{"compound": "α-cristobalite SiO2(101) surface with 4.9 single silanol groups per nm²", "system": "band of the Hf-Cl stretch of Cl bonded to Hf (mixed with the torsion of OH bonded to Si; one mode per cell) at the reacting site after the step O-HfCl3* + O → O-HfOCl2* + Cl (earlier: HfCl4 binds at O-H and loses Cl as HCl), 1.6 nm² cell", "method": "rev-vdW-DF2", "remark": "not checked against measurements; the product may have lower forms; less sure, as it couples to atoms that were held", "infrared intensity (per cell, field normal to the surface) [km/mol]": 1.5}